Computed values

interstitial Fe in organosilicate glass (SiCOH) with a CH3/Si ratio of 2/3, charge 0 e, most stable site in each amorphous cell, cell-averaged by DFT-r2SCAN (remark: the glass is a bond-switching model) -> Fe Bader charge 1.03 e, total spin moment of the cell 4 μB
Mo2N in I41/amd, interstitial Fe by DFT-r2SCAN -> net Bader charge of iron -0.62 e, local magnetic moment on Fe 0 μB, relaxation volume 12.5 Å3, shortest Fe-Mo interatomic distance 2.10 Å